Calculated properties

When RhTeI (P2_1/m, monoclinic) is calculated with r²SCAN+rVV10, the electron effective mass is 0.38 electron masses.

We ran r2SCAN on Bi6MgNb3O18 (P1) and found that its nearest neighbours (Nb–O) is 1.82 Å, its nearest neighbours (Mg–O) is 1.98 Å and its nearest neighbours (Bi–O) is 2.12 Å.

When ScHfRhPt (F-43m, cubic) is calculated with r2SCAN, the formation energy is -1.1 eV per atom.

We ran r2SCAN on LiMg2RuH7 (P6_3/mmc, hexagonal) and found that its distance to the next valence band is 0.00 eV.

We ran r2SCAN on CaAuZnAl2 (I4mm, tetragonal) and found that its plasma frequency is 6.27 eV, its rms Fermi velocity is 8.85 ×10⁵ m/s, its resistivity times mean free path is 11.4 ×10⁻¹⁶ Ω m², its lowest plasma frequency is 6.02 eV, its highest plasma frequency is 6.39 eV and its resistivity times mean free path along best axis is 10.6 ×10⁻¹⁶ Ω m².

When Y4Au3Si (Pmm2, orthorhombic) is calculated with r2SCAN, the field gradient Vzz (Si) is -1.65 ×10²¹ V/m² and the field gradient's asymmetry (Si) is 0.39.

We ran r2SCAN on Gd2GeWO8 (I-4, tetragonal) and found that its electrons per atom (filled shells, Ge 4p) is 0.9, its band centre from the valence band top (filled shells, Ge 4p) is -3.31 eV, its electrons per atom (filled shells, W 5d) is 3.1, its band centre from the valence band top (filled shells, W 5d) is -4.77 eV, its electrons per atom (filled shells, O 2p) is 4.9 and its band centre from the valence band top (filled shells, O 2p) is -2.38 eV.

We ran r2SCAN on Pd8AuP2 (C2/m) and found that its permittivity at 633 nm (ε1) is -4.1 and its permittivity at 633 nm (ε2) is 18.